Simulation summary

According to r2SCAN shifted to the HSE06 gap, CaZnOSe in Pnma, no. 62 has an onset of direct absorption at 1 per μm of 3.30 eV, a calculated onset above band gap of 0.10 eV, an onset of direct absorption at 10 per μm of 4.49 eV, a direct absorption at 589 nm of 0.00 per μm and an efficiency of an ideal solar cell 0.5 μm thick by direct absorption of 2.1 %. According to r2SCAN+rVV10 shifted to the HSE06 gap, C6H15SSb in P31c, no. 159 has an onset of direct absorption at 1 per μm of 4.98 eV, a calculated onset above band gap of 0.07 eV, an onset of direct absorption at 10 per μm of 5.09 eV, a direct absorption at 589 nm of 0.00 per μm and an efficiency of an ideal solar cell 0.5 μm thick by direct absorption of 0.0 %.